{"formula": "Ag2NiTi2Se6", "sg": "P-31m", "xc": "r2SCAN shifted to the HSE06 gap", "theoretical onset energy in excess of the band gap E_g [eV]": 0.35, "direct absorption edge (α = 10 μm⁻¹) [eV]": 1.15, "absorption coefficient at 589 nm from direct transitions [per μm]": 51, "limiting efficiency of a 0.5-micrometre-thick solar cell based on the direct absorption spectrum [%]": 17.7}